Simulation summary

Compound, Symmetry, System, Theory, Remark, Effective mass of electrons [m_0]
Br2Cl4K2Te, I4/mmm, -, DFT (r2SCAN), -, 0.51
AuH2RbS2, Pm, -, rev-vdW-DF2, -, 0.24
sulphur trioxide, P2_1/c, shear strain of +4.5% between the [001] and [010] directions, r²SCAN+D3(BJ), -, 0.79
IrO10Si4, P4/ncc, -, rVV10, doubtful, 5.01
Sr2ZrSnO6, Pmm2, -, DFT (PBEsol), -, 0.36
C2Cl4N3P, Cmcm, pressure: 0.5 GPa, DFT (LDA), -, 3.37
ordered CaHf0.5Ti0.5O3, P4/mbm, -, DFT (r2SCAN), doubtful, 0.79
BiLaNa2S4, P-1, -3% [001] uniaxial strain, DFT (r2SCAN), -, 0.92